compound; symmetry; method; result
Cs4ThO4; C2/m; r²SCAN+rVV10; "m_e* along b 0.63 m₀; conduction-band effective mass at 5° from the normal to the (001) plane 0.65 m₀; electron effective mass along a direction 5° from [100] 0.82 m₀"
tetragonal UCs₄S₄; I4̄2m, no. 121; HSE06 hybrid DFT; computed bandgap energy 2.95 eV